First-principles data

gas-phase abstraction Rh(EtCp)(cod) + H → Rh(cyclo[C(CHCH3)CHCHCHCH])(cod) + H2, cod: 1,5-cyclooctadiene by ωB97X-D3(BJ) → new H-H bond length (product 2) 0.76 Å, Mayer BO (new H-H bond, product 2) 1.00
transition state of the gas-phase protolysis SiH2(N(CH3)2)(OH) + H2O → SiH(N(CH3)2)(OH)2 + H2, singlet reaction channel by ωB97X-D3(BJ) → forming-bond distance r(H–H) 1.13 Å, Mayer bond order of the nascent H–H bond 0.37
activated complex in the gas-phase protolytic reaction between GeH4 and HN(CH3)2 that yields GeH3N(CH3)2 and H2, singlet reaction channel by ωB97X-D3(BJ) → forming-bond distance r(H–H) 1.19 Å, Mayer bond order of the nascent H–H bond 0.51
reactant complex of the gas-phase protolysis TaH3Cp2 + HBr → TaH2Cp2Br + H2, S = 0 by ωB97X-D3(BJ) → H–H distance (bond formed in the reaction) 1.44 Å, Mayer bond index for the H-H bond formed by the reaction 0.11